{"formula": "AgCuF₆", "sg": "R3̄", "case": "(101̄0) surface plane, 4.5 Å thick", "xc": "r2SCAN+rVV10", "IP [eV]": 9.2}
{"formula": "FeNiPd", "sg": "I4mm", "case": "(100) surface plane, 6.5 Å thick", "xc": "LDA", "magnetic moment [μ_B/atom]": 1.3}
{"formula": "ordered CdTe₀.₁₂₅Se₀.₅S₀.₃₇₅", "sg": "Cm", "xc": "HSE12", "remark": "doubtful: it includes the strain energy of another functional's geometry", "Cd₂SeS–Cd₂TeSe mixing energy (Pmc21 endmembers as reference) [meV/atom]": 11.65}
{"formula": "ordered Hg₀.₂₅Zn₀.₇₅Se₀.₂₅Te₀.₇₅", "sg": "P3m1", "xc": "r2SCAN", "lattice parameter a [Å]": 4.313, "c-axis length [Å]": 14.26}
{"formula": "AlCuNi", "sg": "Cmcm", "case": "(010) surface plane, 11.7 Å thick", "xc": "N12", "remark": "doubtful", "DOS near EF (about ±0.2 eV) [states/eV per atom]": 0.487}
{"formula": "Sn3Se4S2", "sg": "Cm", "xc": "HSE06+D3(BJ)", "remark": "doubtful: it includes the strain energy of another functional's geometry", "SnS₂–SnSe₂ mixing energy (R3̄m endmembers as reference) [meV/atom]": 8.329}
{"formula": "Co₃Ni₂O₈", "sg": "C2/m", "xc": "PBEsol", "magnetic moment [μ_B/atom]": 0.4}
{"formula": "alpha-O₈V₂Zn₃", "case": "point defect Ca(V), 1 of 4 replaced", "xc": "BEEF-vdW", "remark": "doubtful: the run may have ended in a false, metastable or unconverged electronic or spin state", "total spin magnetic moment of the cell [Bohr magnetons]": 1.05, "largest single-site spin moment (m_max) [Bohr magnetons]": 0.288}
{"formula": "ordered AgFeRh₄Al₀.₅Ga₁.₅", "sg": "I4/mmm", "xc": "MS1", "theoretical bandgap energy [eV]": 0.0}
{"formula": "Ru4Pt3", "sg": "I4/mmm", "case": "(110) surface, 3.8 Å film", "xc": "PBEsol", "surface energy [J m⁻²]": 2.9}
{"formula": "chalcopyrite AgAlS₂", "sg": "I4̄2d", "xc": "PBEsol", "elastic constant C44 [GPa]": 25.64, "VRH Poisson's ratio": 0.370, "vL (polycrystal) [km/s]": 5.073, "isotropic aggregate VS [km/s]": 2.301, "elastic-constant Debye temperature TD [K]": 281.4}
{"formula": "Ag₂GaS₄Sc", "sg": "I4̄", "case": "point defect Pb(Ga), 1 of 5 replaced", "xc": "r2SCAN+rVV10", "total spin magnetic moment of the cell [Bohr magnetons]": 1, "largest single-site spin moment (m_max) [Bohr magnetons]": 0.132}
{"formula": "AlN₂Zr₄", "sg": "Cmcm", "case": "point defect P(N), 25% P doping", "xc": "HISS", "DOS near EF (about ±0.4 eV) [states/eV per atom]": 0.304}
{"formula": "CaCu2Si", "sg": "R-3m", "case": "(11-20) surface, 8.1 Å film", "xc": "r2SCAN", "DOS near EF (about ±0.2 eV) [states/eV per atom]": 0.359}
{"formula": "1T-PdTe₂", "case": "point defect N(Te), 1 of 18 replaced", "xc": "r2SCAN+D3(BJ)", "DOS near EF (about ±0.4 eV) [states/eV per atom]": 0.445}
{"formula": "IrMgSc₂", "sg": "Fm3̄m", "case": "(110) surface plane, 4.7 Å thick", "xc": "HSE06", "remark": "doubtful: it includes the strain energy of another functional's geometry", "surface energy [J m⁻²]": 1.3}
{"formula": "Cu3Au-type Cu₃Pt", "xc": "EAM (force field)", "V/N [Å3/atom]": 12}
{"formula": "ordered Mg₀.₅Cd₀.₅S₀.₅Se₀.₅", "sg": "Pmc2₁", "case": "(010) surface plane, 21.5 Å thick", "xc": "r2SCAN", "IP [eV]": 6.4}
{"formula": "Ru₃Si₂W", "sg": "P4/mmm", "xc": "r2SCAN", "formation enthalpy [eV atom⁻¹]": -0.5}
{"formula": "NbRu2RhAl2", "sg": "P4mm", "case": "Ag substituting for Ru (14-fold site), 1 in 8", "xc": "AM05", "remark": "doubtful: it includes the strain energy of another functional's geometry", "substitution energy [eV]": 1.4}
{"formula": "Ti5CrN6", "sg": "C2/m", "case": "(010) surface, 8.9 Å film", "xc": "PBEsol+DMFT", "remark": "not the ground state", "maximum PM-phase persistent d-shell moment [Bohr magnetons]": 1.588, "max. d-shell μ_inst [Bohr magnetons]": 2.227}
{"formula": "CrRh₂Te₄", "sg": "C2/m", "case": "(110) surface plane, 11.3 Å thick", "xc": "r2SCAN", "DOS near EF (about ±0.2 eV) [states/eV per atom]": 0.357, "spin polarisation near the Fermi level [%]": 67.93, "largest single-site spin moment (m_max) [Bohr magnetons]": 3.717}
{"formula": "CoPtW₂", "sg": "I4/mmm", "case": "neutral point defect W(Pt), 36-atom simulation cell", "xc": "HSE06", "DOS near EF (about ±0.4 eV) [states/eV per atom]": 0.450}
{"formula": "MgTaRuIr", "sg": "F-43m", "case": "(110) surface, 6.6 Å film", "xc": "HSE06", "theoretical bandgap energy [eV]": 0.0}
{"formula": "In₂Pd₈Zn", "case": "thin (110)-oriented layer, film thickness ~12 Å, plane indexed on the ordered lattice, Tl replacing the outermost In atoms", "xc": "HSE06", "DOS near EF (about ±0.2 eV) [states/eV per atom]": 0.292}
{"formula": "CrMnV₂", "sg": "Fm3̄m", "xc": "LDA", "remark": "doubtful: it includes the strain energy of another functional's geometry", "formation enthalpy [eV atom⁻¹]": -0.2}
{"formula": "Mg₃MnO₄", "sg": "I4/mmm", "case": "(100) surface plane, 4.3 Å thick", "xc": "HSE06", "remark": "not the ground state", "mean nearest-neighbor separation [Å]": 2.087, "slab thickness d between the centres of the outermost atoms [Å]": 2.261, "closest atom–atom distance [Å]": 2.071}
{"formula": "Hf₃N₄Sc₂", "sg": "P3̄m1", "xc": "HSE06", "DOS near EF (about ±0.2 eV) [states/eV per atom]": 0.229}
{"formula": "Mn2Fe5Ni7", "sg": "P4/mmm", "case": "Ag substituting for Ni (site 2 of 4), 7.14% Ag", "xc": "PBEsol", "lattice parameter a [Å]": 2.466, "c-axis length [Å]": 25.15, "⟨d⟩ from the doped site to its 12 NNs [Å]": 2.580, "relative change in volume per atom [%]": 2.308}
{"formula": "Ti3WRu4", "sg": "R-3m", "case": "(11-20) surface, 4.3 Å film", "xc": "HSE12s", "DOS near EF (about ±0.2 eV) [states/eV per atom]": 0.578}
{"formula": "BMg₃N₃", "sg": "P4/mmm", "case": "point defect P(B), 1 of 8 replaced", "xc": "OFR2", "remark": "doubtful: the moment doesn't fit the electron count, so bands are partly filled on this k-mesh", "total spin magnetic moment of the cell [Bohr magnetons]": 1.333, "largest single-site spin moment (m_max) [Bohr magnetons]": 0.120}
{"formula": "In₂Sc₃Se₆", "sg": "C2/m", "case": "(010) surface plane, 11.5 Å thick", "xc": "HSE06", "WF [eV]": 5.1}